Computed values

When WTiMo₂Te₈ (P6̄m2) is calculated with rVV10, the electronic density of states near the Fermi level (within about 0.4 eV) is 0.312 states/eV per atom.

When a substitutional Pb impurity at the Al site (Pb_{Al}) in Y₃AlN (Pm3̄m) (1 out of 7) is calculated with LDA, the electronic density of states near the Fermi level (within about 0.4 eV) is 0.409 states/eV per atom.

When SnMoSe₃Te (P3m1) is calculated with HSE06, the electronic density of states near the Fermi level (within about 0.4 eV) is 0.098 states/eV per atom.

When a neutral W-site vacancy (V_{W}) (next to 4 Mo, 2 Ta and 2 W) in Ta₄W₃Mo₄ (C2/m) (44-site supercell) is calculated with r2SCAN, the electronic density of states near the Fermi level (within about 0.4 eV) is 0.611 states/eV per atom.

When the neutral O interstitial (Oᵢ) in NbTi₅C₆ (P3̄m1) (48-site supercell) is calculated with HSE06, the electronic density of states near the Fermi level (within about 0.4 eV) is 0.154 states/eV per atom.

When a substitutional Sn impurity at the Pt site (Sn_{Pt}) in fluorite-type PtIn₂ (25% Sn doping) is calculated with rSCAN, the electronic density of states near the Fermi level (within about 0.4 eV) is 0.304 states/eV per atom.

When a substitutional Pd impurity at the Ag site (Pd_{Ag}) (next to 8 Ca) in Ca₆IrAg₅ (C2/m) (1 out of 15) is calculated with r2SCAN, the electronic density of states near the Fermi level (within about 0.4 eV) is 0.520 states/eV per atom.

We ran r2SCAN on a substitutional C impurity at the N site (C_{N}) (next to 1 Hf and 5 Zr) in ordered Hf₀.₂₅Zr₀.₇₅N (C2/m) (6.25% C doping) and found that its electronic density of states near the Fermi level (within about 0.4 eV) is 0.316 states/eV per atom.

We ran r2SCAN-L on Sn substituting for Hf (site 4 of 5) in Hf5TiNbN7 (R3m) (6.67% Sn) and found that its electronic density of states near the Fermi level (within about 0.4 eV) is 0.330 states/eV per atom.

We ran HSE06 on a substitutional Sb impurity at the Sn site (Sb_{Sn}) (5-fold site) in Sr₂Rh₄ZnSn₃ (C222) (1 out of 9) and found that its electronic density of states near the Fermi level (within about 0.4 eV) is 0.374 states/eV per atom.

When Nb₅W₂Mo₅ (C2/m) is calculated with HISS, the electronic density of states near the Fermi level (within about 0.4 eV) is 0.499 states/eV per atom.

We ran vdW-DF3-opt1 on Ta₄MoSi₃C₈ (P3m1) and found that its electronic density of states near the Fermi level (within about 0.4 eV) is 0.430 states/eV per atom.

We ran r2SCAN on a neutral Rh-site vacancy (V_{Rh}) (site 1 of 2) in La₅Rh₂Au (Fmmm) (32-site supercell) and found that its electronic density of states near the Fermi level (within about 0.4 eV) is 1.104 states/eV per atom.

We ran r2SCAN+D3(BJ)+SOC on Bi substituting for Sn (site 3 of 3) in AuCu7Sn8 (P2/m) (1 in 16) and found that its electronic density of states near the Fermi level (within about 0.4 eV) is 0.325 states/eV per atom.

When a neutral Mg-site vacancy (V_{Mg}) in Ca₂MgNi₂ (P4/mbm) (30-site supercell) is calculated with r2SCAN+rVV10, the electronic density of states near the Fermi level (within about 0.4 eV) is 0.621 states/eV per atom.

We ran HSE06 on a substitutional Ge impurity at the Ga site (Ge_{Ga}) in Ti₄GaC₂S (P6̄m2) (1 out of 4) and found that its electronic density of states near the Fermi level (within about 0.4 eV) is 0.222 states/eV per atom.